{"compound": "a-InGaZnO₄ (cooling rate 270 K/ps)", "system": "O atom (neighbours Zn at 1.92 Å (which has 4 O), Ga at 1.99 Å (5 O), In at 2.05 Å (4 O), Zn at 2.14 Å (5 O); 1.76 Å from the defect) at an O vacancy (charge +2; the missing O was bonded to 2 In and 2 Zn; nearest metals Zn at 1.6 Å, Zn at 1.9 Å, In at 2.5 Å, In at 2.6 Å and Ga at 3.0 Å)", "method": "HSE06 on r2SCAN geometries", "remark": "such values missed their lab check; a learned potential made the glass; includes a lasting rearrangement of the glass", "NQCC C_Q for ¹⁷O [MHz]": -2.60, "EFG tensor asymmetry": 0.38}